DFT results

SrNi2O6 (space group P-31m), on the lattice of SrPt2O6
functional: PET-OMat-S (machine-learned potential)
G_H: 25.88 GPa
Young's modulus (Voigt–Reuss–Hill average): 62.74 GPa
elastic stiffness constant C11: 63.22 GPa
elastic stiffness constant C12: 25.58 GPa
elastic stiffness constant C13: 20.59 GPa
elastic stiffness constant C33: 67.12 GPa

TiPtAu7 (space group No. 44)
functional: EAM (force field)
remark: doubtful: it relaxed to a cell whose proportions differ from the given one's by over 8%
G_H: 26.28 GPa
Young's modulus (Voigt–Reuss–Hill average): 74.60 GPa
Poisson's ratio ν_H in the Hill approximation: 0.419
longitudinal sound speed in the polycrystalline material: 3.274 km/s
transverse acoustic velocity v_T in polycrystalline form: 1.221 km/s
Debye temperature from elastic constants: 160.6 K

MgGaF5 (space group P-1)
functional: PET-MAD-S 1.6 (machine-learned potential)
G_H: 29.97 GPa
Young's modulus (Voigt–Reuss–Hill average): 71.90 GPa
Poisson's ratio ν_H in the Hill approximation: 0.200
longitudinal sound speed in the polycrystalline material: 4.651 km/s
transverse acoustic velocity v_T in polycrystalline form: 2.850 km/s
Debye temperature from elastic constants: 407.4 K

NbSn3S5Se3 (space group Cm)
functional: SevenNet-0 (machine-learned potential)
G_H: 12.84 GPa
Young's modulus (Voigt–Reuss–Hill average): 33.22 GPa
Poisson's ratio ν_H in the Hill approximation: 0.294
longitudinal sound speed in the polycrystalline material: 3.078 km/s
transverse acoustic velocity v_T in polycrystalline form: 1.664 km/s
Debye temperature from elastic constants: 188.4 K

TiPtSi (space group No. 189)
functional: r²SCAN
G_H: 100.3 GPa
Young's modulus (Voigt–Reuss–Hill average): 258.4 GPa
relative energy vs. the Pnma polymorph: 44.95 meV per atom
Poisson's ratio ν_H in the Hill approximation: 0.288
longitudinal sound speed in the polycrystalline material: 5.769 km/s
transverse acoustic velocity v_T in polycrystalline form: 3.150 km/s

Sc5PSe4 (space group I4/m)
functional: SevenNet-l3i5 (machine-learned potential)
G_H: 39.06 GPa
Young's modulus (Voigt–Reuss–Hill average): 102.4 GPa
elastic stiffness constant C11: 155.7 GPa
elastic stiffness constant C12: 63.77 GPa
elastic stiffness constant C13: 48.41 GPa
elastic stiffness constant C33: 181.9 GPa

Na2Se5 (space group No. 12)
functional: PBEsol
G_H: 7.59 GPa
Young's modulus (Voigt–Reuss–Hill average): 20.95 GPa
Poisson's ratio ν_H in the Hill approximation: 0.380
longitudinal sound speed in the polycrystalline material: 3.011 km/s
transverse acoustic velocity v_T in polycrystalline form: 1.325 km/s
Debye temperature from elastic constants: 154.0 K

MoV3S6Se2 (space group C2/m)
functional: PET-MAD-S 1.6 (machine-learned potential)
G_H: 46.86 GPa
Young's modulus (Voigt–Reuss–Hill average): 115.3 GPa
Poisson's ratio ν_H in the Hill approximation: 0.231
longitudinal sound speed in the polycrystalline material: 5.382 km/s
transverse acoustic velocity v_T in polycrystalline form: 3.185 km/s
Debye temperature from elastic constants: 401.2 K

Au4AgSb (space group No. 65)
functional: PET-MAD-S 1.6 (machine-learned potential)
G_H: 9.02 GPa
Young's modulus (Voigt–Reuss–Hill average): 26.26 GPa
Poisson's ratio ν_H in the Hill approximation: 0.456
longitudinal sound speed in the polycrystalline material: 2.747 km/s
transverse acoustic velocity v_T in polycrystalline form: 0.785 km/s
Debye temperature from elastic constants: 99.44 K

Sr2CoH5 (space group No. 107), at the lattice parameters of Sr2IrH5
functional: MACE-MPA-0 (machine-learned potential)
G_H: 25.41 GPa
Young's modulus (Voigt–Reuss–Hill average): 60.58 GPa
elastic stiffness constant C11: 65.68 GPa
elastic stiffness constant C12: 24.64 GPa
elastic stiffness constant C13: 10.09 GPa
elastic stiffness constant C33: 74.27 GPa

Mg2ScN (space group R-3m), on the lattice of Mg2InN
functional: BEEF-vdW
G_H: 28.75 GPa
Young's modulus (Voigt–Reuss–Hill average): 75.01 GPa
elastic stiffness constant C11: 146.3 GPa
elastic stiffness constant C12: 37.00 GPa
elastic stiffness constant C13: 28.92 GPa
elastic stiffness constant C33: 103.3 GPa

ZrAu8 (space group No. 139)
functional: MACE-MPA-0 (machine-learned potential)
G_H: 22.32 GPa
Young's modulus (Voigt–Reuss–Hill average): 63.33 GPa
elastic stiffness constant C11: 158.2 GPa
elastic stiffness constant C12: 108.7 GPa
elastic stiffness constant C13: 121.0 GPa
elastic stiffness constant C33: 149.7 GPa

Ga5Al3P8 (space group No. 160)
functional: PET-OMAD-S (machine-learned potential)
G_H: 44.05 GPa
Young's modulus (Voigt–Reuss–Hill average): 111.7 GPa
elastic stiffness constant C11: 147.2 GPa
elastic stiffness constant C12: 50.54 GPa
elastic stiffness constant C13: 41.75 GPa
elastic stiffness constant C33: 157.2 GPa

FePd5 (space group R32)
functional: EAM (force field)
G_H: 52.77 GPa
Young's modulus (Voigt–Reuss–Hill average): 145.2 GPa
elastic stiffness constant C11: 285.8 GPa
elastic stiffness constant C12: 177.1 GPa
elastic stiffness constant C13: 133.2 GPa
elastic stiffness constant C33: 291.8 GPa

cobalt carbodiimide (space group No. 194)
functional: PET-MAD-S 1.6 (machine-learned potential)
G_H: 88.73 GPa
Young's modulus (Voigt–Reuss–Hill average): 226.6 GPa
elastic stiffness constant C11: 228.6 GPa
elastic stiffness constant C12: 79.00 GPa
elastic stiffness constant C13: 117.5 GPa
elastic stiffness constant C33: 602.5 GPa

NaAlGeSe4 (space group No. 82), at the lattice parameters of AgAlGeSe4
functional: PET-OMAD-S (machine-learned potential)
G_H: 7.74 GPa
Young's modulus (Voigt–Reuss–Hill average): 21.70 GPa
elastic stiffness constant C11: 43.96 GPa
elastic stiffness constant C12: 27.65 GPa
elastic stiffness constant C13: 36.36 GPa
elastic stiffness constant C33: 51.47 GPa

Ag2ZnGeSe3Te (space group No. 38)
functional: PET-OMAD-S (machine-learned potential)
G_H: 13.08 GPa
Young's modulus (Voigt–Reuss–Hill average): 36.14 GPa
maximum phonon frequency at Γ (simulation cell): 252.7 cm-1
relative energy E_rel (reference: Cm ordering): 23.03 meV per atom
Poisson's ratio ν_H in the Hill approximation: 0.381
longitudinal sound speed in the polycrystalline material: 3.423 km/s

Fr3HI2 (space group No. 164)
functional: r²SCAN
G_H: 3.92 GPa
Young's modulus (Voigt–Reuss–Hill average): 10.15 GPa
elastic stiffness constant C11: 11.62 GPa
elastic stiffness constant C12: 5.48 GPa
elastic stiffness constant C13: 6.78 GPa

NbNi7 (space group No. 225)
functional: PET-OMat-S (machine-learned potential)
G_H: 79.69 GPa
Young's modulus (Voigt–Reuss–Hill average): 210.4 GPa
elastic stiffness constant C11: 257.3 GPa
elastic stiffness constant C12: 164.3 GPa
elastic stiffness constant C44: 114.3 GPa
Poisson's ratio ν_H in the Hill approximation: 0.320

ZrTaGaC (space group No. 164)
functional: PET-MAD-S 1.6 (machine-learned potential)
G_H: 103.0 GPa
Young's modulus (Voigt–Reuss–Hill average): 254.0 GPa
elastic stiffness constant C11: 275.2 GPa
elastic stiffness constant C12: 87.26 GPa
elastic stiffness constant C13: 105.7 GPa
elastic stiffness constant C33: 284.1 GPa

Nb2MoNi (space group No. 123)
functional: MACE-MPA-0 (machine-learned potential)
G_H: 51.48 GPa
Young's modulus (Voigt–Reuss–Hill average): 141.5 GPa
elastic stiffness constant C11: 283.7 GPa
elastic stiffness constant C12: 150.2 GPa
elastic stiffness constant C13: 140.2 GPa
elastic stiffness constant C33: 260.4 GPa

Co2Pt2Ni7 (space group C2/m)
functional: PET-OMat-S (machine-learned potential)
G_H: 86.47 GPa
Young's modulus (Voigt–Reuss–Hill average): 227.2 GPa
Poisson's ratio ν_H in the Hill approximation: 0.314
longitudinal sound speed in the polycrystalline material: 5.200 km/s
transverse acoustic velocity v_T in polycrystalline form: 2.708 km/s
Debye temperature from elastic constants: 396.7 K

La2Fe2SiGe3 (space group P-1)
functional: PET-OMat-S (machine-learned potential)
G_H: 47.92 GPa
Young's modulus (Voigt–Reuss–Hill average): 120.8 GPa
maximum phonon frequency at Γ (simulation cell): 330.4 cm-1
relative energy E_rel (reference: Pm ordering): 62.54 meV per atom
Poisson's ratio ν_H in the Hill approximation: 0.260
longitudinal sound speed in the polycrystalline material: 4.661 km/s

nickel ditelluride (space group No. 205)
functional: PET-MAD-S 1.6 (machine-learned potential)
G_H: 33.87 GPa
Young's modulus (Voigt–Reuss–Hill average): 88.55 GPa
elastic stiffness constant C11: 124.9 GPa
elastic stiffness constant C12: 52.37 GPa
elastic stiffness constant C44: 32.35 GPa
Poisson's ratio ν_H in the Hill approximation: 0.307

Mo8Ni (space group I4/mmm)
functional: MACE-MPA-0 (machine-learned potential)
G_H: 77.31 GPa
Young's modulus (Voigt–Reuss–Hill average): 211.1 GPa
elastic stiffness constant C11: 342.1 GPa
elastic stiffness constant C12: 219.5 GPa
elastic stiffness constant C13: 206.4 GPa
elastic stiffness constant C33: 400.0 GPa

Cs2NaFeF6 (space group No. 225)
functional: PBEsol
G_H: 20.56 GPa
Young's modulus (Voigt–Reuss–Hill average): 52.71 GPa
elastic stiffness constant C11: 61.25 GPa
elastic stiffness constant C12: 29.77 GPa
elastic stiffness constant C44: 24.59 GPa
maximum site-projected spin moment: 4.039 μB

InGaAl2Sb4 (space group No. 160)
functional: PBEsol
G_H: 26.13 GPa
Young's modulus (Voigt–Reuss–Hill average): 66.72 GPa
elastic stiffness constant C11: 88.03 GPa
elastic stiffness constant C12: 32.92 GPa
elastic stiffness constant C13: 27.51 GPa
elastic stiffness constant C33: 96.54 GPa

Mg4La4Zn3CdIn4 (space group No. 215)
functional: PET-OMat-S (machine-learned potential)
G_H: 21.85 GPa
Young's modulus (Voigt–Reuss–Hill average): 57.16 GPa
elastic stiffness constant C11: 73.96 GPa
elastic stiffness constant C12: 37.57 GPa
elastic stiffness constant C44: 24.69 GPa
Poisson's ratio ν_H in the Hill approximation: 0.308

Rh3Ni4 (space group No. 12)
functional: PET-OMat-S (machine-learned potential)
G_H: 94.58 GPa
Young's modulus (Voigt–Reuss–Hill average): 244.8 GPa
Poisson's ratio ν_H in the Hill approximation: 0.294
longitudinal sound speed in the polycrystalline material: 5.560 km/s
transverse acoustic velocity v_T in polycrystalline form: 3.002 km/s
Debye temperature from elastic constants: 432.4 K

Ba3InO (space group Pm-3m)
functional: MACE-MPA-0 (machine-learned potential)
G_H: 18.65 GPa
Young's modulus (Voigt–Reuss–Hill average): 46.74 GPa
elastic stiffness constant C11: 53.19 GPa
elastic stiffness constant C12: 20.77 GPa
elastic stiffness constant C44: 20.48 GPa
Poisson's ratio ν_H in the Hill approximation: 0.253

Mg2Hg3ZnS6 (space group No. 156), at the lattice parameters of Cd2Hg3ZnS6
functional: PET-OMat-S (machine-learned potential)
G_H: 19.64 GPa
Young's modulus (Voigt–Reuss–Hill average): 51.25 GPa
elastic stiffness constant C11: 69.58 GPa
elastic stiffness constant C12: 32.81 GPa
elastic stiffness constant C13: 26.70 GPa
elastic stiffness constant C33: 82.23 GPa

Pd2Ir3Ni2 (space group R3m)
functional: SevenNet-0 (machine-learned potential)
G_H: 63.13 GPa
Young's modulus (Voigt–Reuss–Hill average): 174.4 GPa
elastic stiffness constant C11: 363.9 GPa
elastic stiffness constant C12: 213.9 GPa
elastic stiffness constant C13: 163.5 GPa
elastic stiffness constant C33: 394.4 GPa